DFT results

1. TiN (space group Fm-3m), Mn on Ti's site at the coherent twin boundary through the cations on (111): r²SCAN (remark: not checked against measurements) E_seg at the site nearest the fault plane, negative for binding 0.135 eV, ΔE_seg (most favorable site near the fault, negative = segregation favored) -0.015 eV, change in fault energy per 1% of sites, estimated for a dilute random solid solution 3.3 mJ/m²